PET-OMat-S (machine-learned potential) run on InGaNAs (Pmm2, orthorhombic), (100) in-plane biaxial strain of -3% finished: volume = 19.0 Å³/atom
HSE06@PBE run on Ge6STe5 (P1), +1% biaxial strain in the (001) plane finished: calculated band gap = 0.72 eV
PBE+D3(BJ) run on Zn7S4Se3 (R3m), +1.5% biaxial strain in the (0001) plane finished: calculated band gap = 1.50 eV
GGA-PBE run on Zr2Ni12GaSn11 (P-6m2, hexagonal) finished: energy of formation = -0.26 eV/atom